Computed values

crystal  symmetry  system  theory  result  expt.
zinc orthosilicate phase II  -  pressurized to 9 GPa  PBEsol  lowest optical-branch frequency at the BZ center (negative for an imaginary mode) 82.53 cm^-1; ε∞ (isotropic average) 3.497; n_avg (long-wavelength limit, mean over directions) 1.870; linear birefringence (e-ray index minus o-ray index) -0.024  Zn2SiO4 (R-3) at ambient pressure: refractive index = 1.72; Zn2SiO4 (rhombohedral, R-3) at ambient pressure: size of the birefringence = 0.02
RbK2Br3  P-3m1, no. 164  -  PBEsol  lowest optical-branch frequency at the BZ center (negative for an imaginary mode) 50.75 cm^-1  -
IrNiCu  I4mm  -  LDA  lowest optical-branch frequency at the BZ center (negative for an imaginary mode) 147.7 cm^-1  -
ZrV3  Fm-3m, no. 225  -  PET-MAD-S 1.6 (machine-learned potential)  lowest optical-branch frequency at the BZ center (negative for an imaginary mode) 127.5 cm^-1  -
Ta3Mo2WB6  C2, no. 5  -  PBEsol  lowest optical-branch frequency at the BZ center (negative for an imaginary mode) 152.3 cm^-1  -
Rb2CdGeS4  I-4  -  HSE06  lowest optical-branch frequency at the BZ center (negative for an imaginary mode) 46.29 cm^-1  -
TiZr3O8  I-42m, no. 121  -  r2SCAN  lowest optical-branch frequency at the BZ center (negative for an imaginary mode) 102.4 cm^-1  -
NaScGeBr3Cl3  P1, no. 1  -  PBEsol  lowest optical-branch frequency at the BZ center (negative for an imaginary mode) 33.49 cm^-1; ε∞ (isotropic average) 4.108; n_avg (long-wavelength limit, mean over directions) 2.027  -
Cd7S4Te3  R3m, no. 160  -  PBEsol  lowest optical-branch frequency at the BZ center (negative for an imaginary mode) 17.71 cm^-1; mean phonon thermal conductivity κph at a temperature of 300 K 2.691 W/m-K; lattice thermal conductivity perpendicular to the c axis at room temperature 2.971 W/m-K; κph ∥ c at room temperature 2.129 W/m-K; directionally averaged lattice thermal conductivity at room temperature without isotope scattering 2.735 W/m-K  -
K2ZrRuO6  Amm2, no. 38  -  PBEsol  lowest optical-branch frequency at the BZ center (negative for an imaginary mode) 69.33 cm^-1  -
TiRuAl2  F-43m, no. 216  pressurized to 8 GPa  HSE06  lowest optical-branch frequency at the BZ center (negative for an imaginary mode) 216.8 cm^-1  -
Ga2AlBAs4  I-42m  -  PET-OMAD-S (machine-learned potential)  lowest optical-branch frequency at the BZ center (negative for an imaginary mode) 86.79 cm^-1; mean phonon thermal conductivity κph at a temperature of 300 K 30.61 W/m-K; lattice thermal conductivity perpendicular to the c axis at room temperature 32.42 W/m-K; κph ∥ c at room temperature 26.98 W/m-K; directionally averaged lattice thermal conductivity at room temperature without isotope scattering 31.09 W/m-K  -
ScIn2AlN4  Cmmm, no. 65  -  r2SCAN  lowest optical-branch frequency at the BZ center (negative for an imaginary mode) 79.15 cm^-1  -
2H-tantalum(IV) sulfide  -  -  r2SCAN+D3(BJ)  lowest optical-branch frequency at the BZ center (negative for an imaginary mode) 25.61 cm^-1  -
K2CdSnS4  C2, no. 5  -  r2SCAN  lowest optical-branch frequency at the BZ center (negative for an imaginary mode) 61.14 cm^-1; ε∞ (isotropic average) 4.199; n_avg (long-wavelength limit, mean over directions) 2.049  -
Ta2Co  I4/mcm  -  HSE06  lowest optical-branch frequency at the BZ center (negative for an imaginary mode) 71.60 cm^-1  -